formula	space group	case	method	theoretical Eg (G0W0, target gap for shifting the spectrum) [eV]
Mg₃WN₄	Pmn2₁	gap: G0W0, wavelength: 589, thickness: 500	G0W0 from r2SCAN	5.26
Li4P2O7	P-1	gap: G0W0, wavelength: 150, thickness: 500	G0W0 from r2SCAN	9.61